First-principles data

Crystal; Symmetry; System; Functional; Remark; Result
Pt4Bi3SbSe4; Cm, monoclinic; -; r2SCAN; -; E_f -0.39 eV atom⁻¹
Mg5RhIn2; Amm2, orthorhombic; -; PBEsol; -; volume 19.1 Å³ per atom
ordered AgInTe1.5Se0.5; C2, monoclinic; -; PET-MAD-S 1.6+D3(BJ) (machine-learned potential); -; E_f -0.38 eV atom⁻¹
Ag2CdSiSeTe3; Cm, monoclinic; neutral Te antisite on the Se site, vs. pure elements, 32 atoms/cell; LDA; doubtful: it includes the strain energy of another functional's geometry; defect formation energy 0.17 eV
Nb2IrAl3(10-10) surface; P63/mmc, hexagonal; 13.4 Å thick; r2SCAN; -; surface energy 1.92 J/m²
YFe4Sn6; -; (001)-oriented slab, ~9 Å thick, indexed on the ordered crystal's axes, outermost Sn replaced by Ge; r2SCAN; -; theoretical energy gap 0.00 eV
TiMoAl4(110) surface; Imma, orthorhombic; 8.2 Å thick; r2SCAN; -; "average DOS within approximately ±0.2 eV of the Fermi level 0.540 states/eV per atom; spin polarization around the Fermi energy -4.92 %; highest spin magnetic moment among all atomic sites 1.042 Bohr magnetons"
La2Ni3AuAs4; P-4m2, tetragonal; -; r2SCAN; -; "unit cell dimension a 4.336 Å; c 9.627 Å"